Calculated properties

We ran r²SCAN+SOC on C7H15NaO7Te (space group P21) and found that its electronic band gap at the r2SCAN+SOC level is 3.63 eV.
When Hf2ON2 (space group C2/m) is calculated with r²SCAN+SOC, the electronic band gap at the r2SCAN+SOC level is 2.13 eV.
When YMoN3 (yttrium molybdenum nitride) (space group C2/c, monoclinic) is calculated with r²SCAN+SOC, the electronic band gap at the r2SCAN+SOC level is 2.32 eV.
When ordered Ge0.25Si0.75 (space group P-4m2, tetragonal) is calculated with r²SCAN+SOC, the electronic band gap at the r2SCAN+SOC level is 0.52 eV.
We ran r²SCAN+SOC on LiTaSe3 (lithium tantalum selenide) (space group C2, monoclinic) and found that its electronic band gap at the r2SCAN+SOC level is 0.66 eV.
When Fr2KScCl6 (francium potassium scandium chloride) (space group Fm-3m, cubic) is calculated with r²SCAN+SOC, the electronic band gap at the r2SCAN+SOC level is 4.53 eV.
When Na2LiTlF6 (sodium lithium thallium fluoride) (space group P21/c, monoclinic) is calculated with r²SCAN+SOC, the electronic band gap at the r2SCAN+SOC level is 4.17 eV.
When Ba5(PO4)3F (space group P63/m) is calculated with r²SCAN+SOC, the electronic band gap at the r2SCAN+SOC level is 5.87 eV.
When Sn2SeS3 (space group Cm) is calculated with r²SCAN+SOC, the electronic band gap at the r2SCAN+SOC level is 1.38 eV.
When Na8Si7O18 (space group R-3m, rhombohedral) is calculated with r²SCAN+SOC, the electronic band gap at the r2SCAN+SOC level is 5.40 eV.
We ran r²SCAN+SOC on H3BO3 (space group P32, trigonal) and found that its electronic band gap at the r2SCAN+SOC level is 6.97 eV.
We ran r²SCAN+SOC on K4Ru(NO2)6 (space group R-3) and found that its electronic band gap at the r2SCAN+SOC level is 2.70 eV.